DFT results

When intermetallic RhCu2Al3 (Fmm2, no. 42) (at 2.5 GPa) is calculated with DFT (r2SCAN), the mean atomic volume is 13.5 Å^3/atom.
When ordered In0.125Ga0.75Al0.125N (Pm, no. 6) (-0.5% biaxial strain in the (010) plane) is calculated with DFT (r2SCAN), the mean atomic volume is 11.6 Å^3/atom.
We ran DFT-PBEsol on the thorium platinum silicide ThPt2Si2 (I4/mmm, no. 139) (-1.2% biaxial strain in the (100) plane) and found that its mean atomic volume is 17.4 Å^3/atom.
We ran DFT (r2SCAN) on Ti3Mo3SiGe2 (P-62m, no. 189) and found that its mean atomic volume is 15.4 Å^3/atom.
When the scandium lead niobium oxide ScPb2NbO6 (Amm2, no. 38) (+2% biaxial strain in the (001) plane) is calculated with DFT-PBEsol, the mean atomic volume is 14.1 Å^3/atom.
We ran PET-MAD-S 1.6 (machine-learned potential) on Cd3Se2Te (P3m1, no. 156) (+0.75% uniaxial strain along [0001]) and found that its mean atomic volume is 31.0 Å^3/atom.
When Sr3SnTi2O9 (P4/mmm) is calculated with DFT-PBE, the mean atomic volume is 12.8 Å^3/atom.
We ran PET-MAD-S 1.6+D3(BJ) (machine-learned potential) on the bismuth iridium niobium sulfide BiIr2NbS8 (Pmn2_1, no. 31) (+1% biaxial strain in the (001) plane) and found that its mean atomic volume is 20.7 Å^3/atom.